Calculations on the (001) orthorhombic platinum monogermanide surface (9.1 Å thick film) with DFT (LDA) yield a DOS near EF (about ±0.2 eV) of 0.468 states/eV per atom.
With DFT (PBEsol), we obtain for CdZn4MgO6 (#5) a directionally averaged hole effective mass (harmonic mean) of 0.420 m0 and an energy relative to the composition-weighted average of MgZn5O6 and MgCd5O6 in their C2 forms of 8.897 meV atom⁻¹.
With DFT (r2SCAN), we obtain for the (010) GaIn3Sb4 surface (#8) (4.6 Å thick film) (remark: doubtful: it includes the strain energy of another functional's geometry) a surface energy per unit area of 0.37 J/m^2.
Calculations on the (100) surface of TaAs (tantalum arsenide) (#109) (8.7 Å thick film) with DFT (PBE) yield a work function φ of 4.76 eV.
Calculations on a neutral vacancy on the barium sublattice (VBa) in NbZrBa2O6 (#225) (30 atoms per supercell, pure elements as reference) with MACE-MPA-0 (machine-learned potential) yield a defect formation energy of 1.90 eV.
With HSE06+D3(BJ), we obtain for CuAu-ordered GaInSb2 (#115) (remark: doubtful: it includes the strain energy of another functional's geometry) an energy relative to the composition-weighted average of InSb and GaSb in their F-43m forms of 16.70 meV atom⁻¹.
With PET-OMat-S (machine-learned potential), we obtain for Mn2ScS3 (#71) a polycrystalline shear wave velocity of 3.324 km s⁻¹ and an elastic Debye temperature θD of 426.1 K.
With DFT (LDA), we obtain for Ta2O5 (tantala) (#65) an E_form of -3.16 eV/atom. When Ta2O5 (phase not stated) is measured, the formation enthalpy is -488.8 kcal/mol (298 K, combustion calorimetry).